Calculated properties

Formula & System & Functional & Remark & Result \\
\hline
IrCl3 adsorbed on Si-terminated IrSi(011) (axes b < a < c) precovered with 7.6 Cl per nm² & 1.57 nm² cell & optB88-vdW//rev-vdW-DF2 & the same calculation in rev-vdW-DF2 missed its lab check on clean surfaces; the layer rearranges into a higher form than its reference, and a lower one may exist; an adsorbed state may be short-lived & adsorption energy (negative if bound) -2.68 eV \\
Si2Cl6 adsorbed on Si-terminated tetragonal MoSi2(112) precovered with 4.8 I per nm² & 1.24 nm² cell & RPBE//rev-vdW-DF2 & the same calculation in rev-vdW-DF2 missed its lab check on clean surfaces & adsorption energy (negative if bound) 0.22 eV; change in adsorption energy from the clean surface (positive if weaker) -0.16 eV \\
CH3 adsorbed on Al-terminated RuAl(100) with 2.5 EtCp groups per nm² adsorbed beforehand & cell cross-section 1.61 nm^2 & r2SCAN+rVV10//rev-vdW-DF2 & the same calculation in rev-vdW-DF2 missed its lab check on clean surfaces; the layer rearranges into a higher form than its reference, and a lower one may exist; the search may have missed a lower arrangement of the layer & adsorption energy (negative if bound) -1.70 eV \\
CH3CHNCH3 adsorbed on Al-terminated NiAl(100) & - & rev-vdW-DF2 & this method missed its lab check & adsorption energy (negative if bound) -2.46 eV; formation energy (against CH4(g), NH3(g) and H2(g)) 0.99 eV \\
Al(C2H5)3/Al-terminated Al3Ta(110) with an Ta precoverage of 17.9 nm⁻² & cell cross-section 1.4 nm^2 & r2SCAN+rVV10//rev-vdW-DF2 & the same calculation in rev-vdW-DF2 missed its lab check on clean surfaces; an adsorbed state may be short-lived; it may split as it lands & adsorption energy (negative if bound) -4.23 eV \\
H2O on the (0001) surface of ruthenium precovered with 5.9 chlorine atoms per nm² & cell cross-section 1.02 nm^2 & rev-vdW-DF2 & this method missed its lab check on clean surfaces & adsorption energy (negative if bound) -0.77 eV; change in adsorption energy from the clean surface (positive if weaker) -0.16 eV \\
AlH2(N(CH3)2) adsorbed on Al-terminated Ni2Al3(10-11) & - & r2SCAN+rVV10//rev-vdW-DF2 & the same calculation in rev-vdW-DF2 missed its lab check & adsorption energy (negative if bound) -2.86 eV; formation energy (against Al(s), CH4(g), NH3(g) and H2(g)) -0.11 eV \\
CH3 on N(CH3)2-precovered Mo(110) (4.5 N(CH3)2/nm²) & cell cross-section 1.12 nm^2 & optB88-vdW//rev-vdW-DF2 & the same calculation in rev-vdW-DF2 missed its lab check on clean surfaces; the layer rearranges into a higher form than its reference, and a lower one may exist & adsorption energy (negative if bound) -2.11 eV; change in adsorption energy from the clean surface (positive if weaker) 0.46 eV \\